DFT results

Calculations on Al5As3PSb [R3m] with DFT-LDA yield an energy of formation of -0.39 eV per atom.

Calculations on a nanosheet of MoNbSe4 with rev-vdW-DF2 yield a density of states within about 0.4 eV of the Fermi level of 0.604 states/eV per atom.

With DFT (PBE), we obtain for the (0001) surface of Fe3Re [P63/mmc] (d_slab = 4.0 Å) a mean distance to the nearest neighbour of 2.393 Å, a distance between the film's outermost nuclei of 1.916 Å and a shortest distance between two atoms of 2.393 Å.

With DFT (PBE), we obtain for a (110) slab of Co (ca. 8 Å thick, outermost cobalt exchanged for nickel) a density of states within about 0.2 eV of the Fermi level of 1.254 states/eV per atom, a spin polarisation near the Fermi level of -78.19 % and a largest spin moment on one atom of 1.745 μB.

With r2SCAN meta-GGA, we obtain for the (010) surface of LiSbSe2 [Cm] (11.4 Å film) an electron affinity of 4.30 eV.

With DFT-LDA, we obtain for TaW2ZrSe8 [Pmm2] (remark: doubtful: it includes the strain energy of another functional's geometry) an energy of formation of -0.72 eV per atom.

With r2SCAN meta-GGA, we obtain for a neutral vacancy on the Mo sublattice in vacancy-ordered double perovskite Cl6Cs2Mo (36-atom supercell, referenced to the pure elements) (remark: doubtful: it includes the strain energy of another functional's geometry) a defect formation energy of 8.32 eV.

Calculations on a nanosheet of HfNbS4 [P2/m] (2 monolayers) with PBE+D3(BJ) yield a work function of 5.37 eV.

Calculations on a (001) film of WSi2 (about 8 Å thick) with DFT (PBE) yield a density of states within about 0.2 eV of the Fermi level of 0.620 states/eV per atom.

Calculations on the (100) surface of CoFe [Cmmm] (d_slab = 6.9 Å) with DFT (PBEsol) yield a work function of 4.17 eV.

With DFT (PBEsol), we obtain for the (110) surface of C2HfZr [P4/mmm] (d_slab = 7.0 Å) a density of states within about 0.2 eV of the Fermi level of 0.198 states/eV per atom.

Calculations on Al4SiO8 [C2/m] with SevenNet-0 (machine-learned potential) yield a bulk modulus of 177 GPa. As measured, Al4SiO8 (mullite, Pbam) has a bulk modulus of 166.5 GPa (single crystal, 298 K, derived from single-crystal elastic constants, resonant ultrasound spectroscopy).

With SevenNet-l3i5 (machine-learned potential), we obtain for HfTiO4 [I41/a] a volume of 10.8 Å³ per atom.

With AM05+U, we obtain for HfMoO8TiW [Pmmm] a net moment of 0.25 μB per atom.

Calculations on neutral interstitial Li in willemite-II N4Si3 (supercell size: 28 atoms) with DFT (PBE) (remark: doubtful) yield a net spin moment of the cell of 0.110 μB and a largest spin moment on one atom of 0.005 μB.

Calculations on B11 AgTi with DFT (PBE) yield a density of states within about 0.2 eV of the Fermi level of 0.478 states/eV per atom.

Calculations on Ni3RuGeSi [Pmn21] with r2SCAN meta-GGA yield a computed band gap of 0.00 eV.

Calculations on the (100) surface of Ir2Si2TaZr [Pmn21] (d_slab = 3.9 Å) with DFT (PBEsol) yield a mean distance to the nearest neighbour of 2.483 Å, a distance between the film's outermost nuclei of 2.648 Å and a shortest distance between two atoms of 2.363 Å.

Calculations on K2O7Pb2Si2 [P-3] with DFT (PBE) yield a lowest optical phonon at the zone centre (negative if imaginary) of 48.20 cm⁻¹.

With DFT-LDA, we obtain for the (100) surface of TiSiO4 [Cmmm] (12.6 Å film) an ionization potential of 7.89 eV.

Calculations on a (100) slab of Ge2Si2TaW (~8 Å thick, indexed on the ordered crystal's axes) with DFT (PBE) yield a lattice constant a of 3.320 Å, a lattice constant b of 6.633 Å, a mean distance to the nearest neighbour of 2.609 Å and a height between the outermost atoms of 6.954 Å.

Calculations on N at the O position (site 3 of 3) in MgO3Si [C2/m] (1 in every 18 substituted) with HSE06@PBE (remark: doubtful) yield a computed widest gap near the Fermi level of 2.676 eV. Experimentally, undoped MgO3Si (enstatite, Pbca) has a band gap of 8.8 eV (300 K, normal-incidence specular reflectance).

With DFT (PBE), we obtain for the (010) surface of orthorhombic LaO4Ta (d_slab = 22.5 Å) a computed smallest direct gap of 3.473 eV.

Calculations on the (0001) surface of dhcp Ag (d_slab = 11.8 Å) with DFT (PBEsol) yield a density of states within about 0.2 eV of the Fermi level of 0.287 states/eV per atom.